Computed values

Q: What does rev-vdW-DF2 give for Al(CH3)2F/Pt(111) (remark: a bond is so stretched that an adsorbate may be little more than its pieces)?
A: The vibrational zero-point energy change accompanying adsorption is 0.07 eV, the Bader net charge Q_ads is 1.25 e, the work function shift on adsorption at 1 adsorbate per 1.29 nm² is -0.33 eV and the wavenumber of the stiffest harmonic adsorbate mode is 3020 cm-1.

Q: What does rev-vdW-DF2 give for CH3NCH2 on the mixed cobalt/silicon-terminated CoSi2 (110) surface?
A: The vibrational zero-point energy change accompanying adsorption is 0.06 eV, the Bader net charge Q_ads is -1.27 e, the work function shift on adsorption at 1 adsorbate per 1.21 nm² is -0.46 eV and the wavenumber of the stiffest harmonic adsorbate mode is 3010 cm-1.

Task: estimate the rev-vdW-DF2 result for AlHI2 adsorbed on Al/Cu-terminated η2-CuAl(001) (axes b < c < a).
Answer: vibrational zero-point energy change accompanying adsorption 0.03 eV, Bader net charge Q_ads -0.41 e, work function shift on adsorption at 1 adsorbate per 1.23 nm² 0.54 eV and wavenumber of the stiffest harmonic adsorbate mode 1234 cm-1

Q: What does rev-vdW-DF2 give for CF3CHO/Ir(100)?
A: The vibrational zero-point energy change accompanying adsorption is -0.03 eV, the Bader net charge Q_ads is -0.67 e, the work function shift on adsorption at 1 adsorbate per 1.19 nm² is 0.13 eV and the wavenumber of the stiffest harmonic adsorbate mode is 1706 cm-1.

Task: estimate the rev-vdW-DF2 result for HCl on the mixed aluminum/ruthenium-terminated RuAl (110) surface.
Answer: vibrational zero-point energy change accompanying adsorption 0.04 eV, Bader net charge Q_ads 0.02 e, work function shift on adsorption at 1 adsorbate per 1.01 nm² -0.42 eV and wavenumber of the stiffest harmonic adsorbate mode 2694 cm-1

Task: estimate the rev-vdW-DF2 result for O2/Rh(100).
Answer: vibrational zero-point energy change accompanying adsorption 0.05 eV, Bader net charge Q_ads -0.63 e, work function shift on adsorption at 1 adsorbate per 1.16 nm² 0.22 eV and wavenumber of the stiffest harmonic adsorbate mode 812 cm-1

Task: estimate the rev-vdW-DF2 result for Al(N(CH3)2)2Cl adsorbed on Al/Cu-terminated θ-CuAl2(101).
Answer: vibrational zero-point energy change accompanying adsorption 0.05 eV, Bader net charge Q_ads -0.39 e, work function shift on adsorption at 1 adsorbate per 1.41 nm² -0.40 eV and wavenumber of the stiffest harmonic adsorbate mode 3028 cm-1

Task: estimate the rev-vdW-DF2 result for Ni(dmap)2 adsorbed on Ni/Si-terminated NiSi(010) (axes b < a < c) (dmap: 1-dimethylamino-2-propoxide) (remark: some starts fell apart, so it may be short-lived).
Answer: vibrational zero-point energy change accompanying adsorption -0.04 eV, Bader net charge Q_ads -1.06 e, work function shift on adsorption at 1 adsorbate per 1.73 nm² -1.43 eV and wavenumber of the stiffest harmonic adsorbate mode 3092 cm-1

Q: What does rev-vdW-DF2 give for CH3 adspecies on the Al termination of Ni2Al3(10-11)?
A: The vibrational zero-point energy change accompanying adsorption is 0.13 eV, the Bader net charge Q_ads is -0.74 e, the work function shift on adsorption at 1 adsorbate per 1.21 nm² is 0.11 eV and the wavenumber of the stiffest harmonic adsorbate mode is 2997 cm-1.

Q: What does rev-vdW-DF2 give for SiCl4 adsorbed on Si-terminated ZrSi2(021) (axes c < a < b)?
A: The vibrational zero-point energy change accompanying adsorption is 0.02 eV, the Bader net charge Q_ads is -0.06 e, the work function shift on adsorption at 1 adsorbate per 0.92 nm² is -0.12 eV and the wavenumber of the stiffest harmonic adsorbate mode is 593 cm-1.

Task: estimate the rev-vdW-DF2 result for Al(Me-amd)I2 adsorbed on Al-terminated NiAl(100) (Me-amd: N,N'-dimethylacetamidinate) (remark: a bond is so stretched that an adsorbate may be little more than its pieces).
Answer: vibrational zero-point energy change accompanying adsorption -0.01 eV, Bader net charge Q_ads -2.87 e, work function shift on adsorption at 1 adsorbate per 1.0 nm² -0.45 eV and wavenumber of the stiffest harmonic adsorbate mode 3005 cm-1

Task: estimate the rev-vdW-DF2 result for Al(C2H5)Br2 adsorbed on Al-terminated D023-ZrAl3(110).
Answer: vibrational zero-point energy change accompanying adsorption -0.01 eV, Bader net charge Q_ads -1.09 e, work function shift on adsorption at 1 adsorbate per 1.47 nm² 0.26 eV and wavenumber of the stiffest harmonic adsorbate mode 2966 cm-1